Calculated properties

| Compound | Space group | Functional | Result |
|---|---|---|---|
| KCrO2 | P63/mmc | r2SCAN+U | first-neighbor distance r(Cr–O) 2.04 Å; first-neighbor distance r(K–O) 2.63 Å |
| BaSrNBr | R3m | r2SCAN+rVV10 | first-neighbor distance r(Sr–N) 2.66 Å; first-neighbor distance r(Ba–N) 2.72 Å; first-neighbor distance r(Sr–Br) 3.20 Å |
| orthorhombic InCrSe₃ | No. 62 | r2SCAN+rVV10 | first-neighbor distance r(Cr–Se) 2.55 Å; first-neighbor distance r(In–Se) 2.57 Å |
| monoclinic Na₂Sm₂PaS₆ | No. 12 | r2SCAN+rVV10 | first-neighbor distance r(Pa–S) 2.72 Å; first-neighbor distance r(Sm–S) 2.79 Å; first-neighbor distance r(Na–S) 2.91 Å |
| triclinic IrV₂Se₆ | No. 2 | r2SCAN+rVV10 | first-neighbor distance r(V–Se) 2.39 Å; first-neighbor distance r(Ir–Se) 2.45 Å |
| rhombohedral TiNb₂In₂ | No. 166 | r2SCAN | first-neighbor distance r(Ti–Nb) 2.79 Å; In–In nearest-neighbor distance 2.86 Å |
| RuRh3Zn2 | P4/mmm | r2SCAN | first-neighbor distance r(Rh–Zn) 2.59 Å; first-neighbor distance r(Ru–Rh) 2.66 Å |
| Cs2MnTaS4 | Fddd | r2SCAN+rVV10 | first-neighbor distance r(Ta–S) 2.32 Å; first-neighbor distance r(Mn–S) 2.38 Å; first-neighbor distance r(Cs–S) 3.56 Å |
| rhombohedral Ni₃Cu | No. 166 | r2SCAN | first-neighbor distance r(Ni–Cu) 2.41 Å; Ni–Ni nearest-neighbor distance 2.41 Å |
| RhGa2 | Cmcm | r2SCAN | first-neighbor distance r(Rh–Ga) 2.46 Å |
| tetragonal Mg₂RhPt₃Si₄ | No. 115 | r2SCAN | first-neighbor distance r(Pt–Si) 2.36 Å; first-neighbor distance r(Rh–Si) 2.41 Å; first-neighbor distance r(Mg–Si) 3.00 Å |
| monoclinic Y₂InSi | No. 11 | r2SCAN | first-neighbor distance r(In–Si) 2.74 Å; first-neighbor distance r(Y–Si) 3.00 Å |
| triclinic C₂₈H₁₈N₄O₈Zn₂ | No. 2 | r2SCAN+rVV10 | first-neighbor distance r(H–C) 1.07 Å; first-neighbor distance r(C–O) 1.24 Å; first-neighbor distance r(N–C) 1.32 Å; C–C nearest-neighbor distance 1.36 Å; first-neighbor distance r(Zn–O) 1.92 Å |
| LiTlOsBr6 | P-31c | r2SCAN+rVV10 | first-neighbor distance r(Os–Br) 2.49 Å; first-neighbor distance r(Li–Br) 2.67 Å; first-neighbor distance r(Tl–Br) 3.19 Å |
| monoclinic TlIn₅Cl₆ | No. 12 | r2SCAN+rVV10 | first-neighbor distance r(In–Cl) 2.89 Å; first-neighbor distance r(Tl–Cl) 3.06 Å |
| Fe6CoGe | R-3m | r2SCAN | first-neighbor distance r(Fe–Co) 2.42 Å; Fe–Fe nearest-neighbor distance 2.45 Å; first-neighbor distance r(Fe–Ge) 2.51 Å |